Calculated properties

Q: What does PBEsol give for monoclinic NaLiHSiB₃O₈ (space group P2₁/c, monoclinic)?
A: The bulk modulus is 55 GPa.

Task: estimate the r2SCAN+D3 result for cubic neodymium hexaboride (space group Pm3̄m, cubic).
Answer: bulk modulus 185 GPa
As measured, it has a bulk modulus of 205 GPa (200 K, from elastic constants).